exchange reaction IrCl(CO)3(g) + AlH(CH3)2(g) → IrH(CO)3(g) + Al(CH3)2Cl(g); ωB97X-D3(BJ); Ir-H distance (new bond in the first product) 1.65 Å; Ir-H Mayer bond order (new bond in the first product) 0.78; Hirshfeld charge on the Ir in the first product -0.10 e; Al-Cl distance (new bond in the second product) 2.11 Å; Al-Cl Mayer bond order (new bond in the second product) 1.14; Hirshfeld charge on the Al in the second product 0.58 e
an adatom of Se on free-standing monolayer GaSe; r2SCAN+rVV10 (remark: the same atoms are lower as another defect; not checked against measurements); formation energy when neutral (from solid Se) 1.58 eV; formation energy when neutral (Ga-rich) 2.84 eV; formation energy when neutral (Se-rich) 1.58 eV
low quartz (SiO2), Os substituting for Si, net spin moment: 1 μB for charge +1, 0 μB for charge 0; r2SCAN + one-dimensional multiphonon theory with HSE06 coupling (remark: the spin is unsure; from an extrapolated curve; such values missed their lab check badly, and real capture can be far faster); direct multiphonon capture cross-section at 300 K (hole capture at charge 0) 3.8e-20 cm²
clean Mo(110), C atom (in C4H10Ga; bonded to 2 H, C and Ga) of reacted GaEt3 (split into C4H10Ga (on Mo) and C2H5 (on Mo)), θ = 0.89 nm⁻²; r2SCAN ΔSCF on r2SCAN+rVV10 geometries (remark: its lab check passed, but had no case like this; other products may be lower); core-level C 1s binding energy (from the Fermi level, calibrated to one measured line) 283.70 eV
exchange reaction WF6(g) + SiCl4(g) → WClF5(g) + SiCl3F(g); transition-state theory with Eckart tunneling on ωB97M-V//ωB97X-D3(BJ) (remark: not checked against measurements); log10 of the reaction probability per collision (100 °C, high-pressure limit) -24.1; log10 of the reaction probability per collision (200 °C, high-pressure limit) -20.1; log10 of the reaction probability per collision (300 °C, high-pressure limit) -17.5; log10 of the reaction probability per collision (400 °C, high-pressure limit) -15.6
amorphous InGaZnO4 of low density (4.75 g/cm³), O atom (bonded to 2 In and 2 Zn; 3.78 Å from the defect) at an O vacancy holding one H (charge -1; as H on metal; the missing O was bonded to 2 In, 1 Ga and 1 Zn; nearest metals Zn at 2.1 Å, Ga at 2.2 Å, In at 2.6 Å, Ga at 3.2 Å and In at 3.2 Å); HSE06 on r2SCAN geometries (remark: such values missed their lab check; a learned potential made the glass; it may ionize in a larger cell; metals trap two of the electrons, and in HSE06 such forms are almost never as stable as charge +1; includes a lasting rearrangement of the glass); quadrupole coupling C_Q of ¹⁷O 3.44 MHz
monoclinic HfO2, complex formed by an O-site vacancy and Sn substituting for Hf, O site surrounded by 3 Hf atoms averaging 2.08 Å away, m_tot(q = +2) = 0 μB, m_tot(q = +1) = 1 μB, q = +1 not in its ground-state configuration; HISS (remark: one charge is never the lowest (negative U); the host also self-traps holes; such barriers missed their lab check, and real ones can be far lower); classical capture barrier from the configuration-coordinate curves (hole capture at charge +1) 1.14 eV; Marcus capture barrier (hole capture at charge +1) 0.84 eV
diamond cubic Si (Fd-3m), V migration by the interstitial mechanism, path: the lowest for long-range travel, charge +2; GGA-PBEsol; migration barrier 1.66 eV
tetragonal Li2AgSn2 (I41/amd, #141), r2SCAN-optimized geometry; r²SCAN; mean Fermi velocity 8.95 ×10⁵ m/s
gaseous Ti(OH)4, name: tetrahydroxotitanium; r2SCAN-D4//ωB97X-D3(BJ) (remark: not checked against measurements); vertical ionization energy 10.61 eV; adiabatic ionization energy 10.19 eV; adiabatic electron affinity 0.03 eV; anion vertical detachment energy 0.78 eV
YMgCu4 (F-43m), r2SCAN structure; LAK + Boltzmann transport with a constant mean free path (remark: not checked against measurements); transverse orbital magnetoresistance Δρ/ρ (averaged over three axes, with field times mean free path at 100 T nm) 0.87 %; transverse orbital magnetoresistance Δρ/ρ (averaged over three axes, with field times mean free path at 1000 T nm) 28 %; longitudinal orbital magnetoresistance Δρ/ρ (averaged over three axes, with field times mean free path at 100 T nm) 0.39 %; longitudinal orbital magnetoresistance Δρ/ρ (averaged over three axes, with field times mean free path at 1000 T nm) 9.0 %
hexagonal CsC8 (P6/mmm, #191), r2SCAN-optimized geometry; r2SCAN+SOC + Boltzmann transport with a constant mean free path (remark: the same calculation in r2SCAN missed its lab check; so anisotropic that a polycrystal's value can lie far from the mean); ordinary weak-field Hall coefficient at 295 K (negative if electron-like) (field along a) -8.22 ×10⁻¹⁰ m³/C; ordinary weak-field Hall coefficient at 295 K (negative if electron-like) (field along c) 1.14 ×10⁻¹⁰ m³/C; ordinary weak-field Hall coefficient at 295 K (negative if electron-like) (averaged over directions) -5.10 ×10⁻¹⁰ m³/C